Simulation summary

Compound & Symmetry & Case & Method & Remark & Result \\
\hline
Re2S2SeTe & P3m1 & - & rVV10 & - & formation energy from the elements -0.05 eV/atom \\
Al$_2$IrNb & P4/mmm, no. 123 & - & r2SCAN & - & a 2.936 Å; c 6.968 Å; volumetric mass density 9.375 g/cm^3; average nearest-neighbor distance ⟨d$_{NN}$⟩ 2.644 Å \\
HfTi2GeO8 & Immm & - & LAK & doubtful: it includes the strain energy of another functional's geometry & formation energy from the elements -3.13 eV/atom \\
Li2PbSe3 & Imm2 & - & HSE06 & - & volumetric mass density 4.780 g/cm^3; average nearest-neighbor distance ⟨d$_{NN}$⟩ 2.550 Å; a 4.219 Å; b-axis lattice constant 12.67 Å; c 5.952 Å; ⟨d⟩ from the Pb site to its 4 NNs 2.642 Å \\
BiLu$_2$SbO$_8$ & C2, no. 5 & - & revPBE0+SOC & - & V/N 12.5 A^3/atom \\
zinc metatitanate & Cmc2$_1$, no. 36 & - & SevenNet-0+D3(BJ) (machine-learned potential) & - & B$_0$ 149 GPa \\
ThCa$_2$TeS$_3$ & Amm2, no. 38 & - & PBEsol & - & formation energy from the elements -1.88 eV/atom \\
Nb$_3$Ta$_3$As$_3$Sb$_2$P & C2, no. 5 & under biaxial strain of -0.75% in the (001) plane & r2SCAN & - & strain energy 2.487 meV atom⁻¹; mean biaxial stress (tension positive) -2.924 GPa \\
Sn$_2$YMg & P4/mmm, no. 123 & - & r2SCAN+SOC & - & V/N 24.6 A^3/atom \\
Ta2Cr3Mn & R-3m & - & PBEsol & - & mean density of states in a window of roughly ±0.2 eV centred on E$_F$ 1.371 states/eV per atom; G$_{Hill}$ 78.05 GPa; VRH Young's modulus 213.2 GPa; second-order elastic constant C$_{11}$ 373.3 GPa; second-order elastic constant C$_{12}$ 219.4 GPa; second-order elastic constant C$_{13}$ 199.6 GPa \\
Al$_2$NiMo & Fm-3m, no. 225 & under biaxial strain of +3% in the (001) plane, other dimensions fixed & MACE-MPA-0 (machine-learned potential) & - & lowest Γ-point phonon frequency excluding acoustic modes (imaginary reported as negative) 121.7 cm^-1 \\
ordered SeIBr$_{0.75}$Cl$_{0.25}$ & P1, no. 1 & - & HSE06+D3(BJ) & - & computed E$_{gap}$ 1.65 eV \\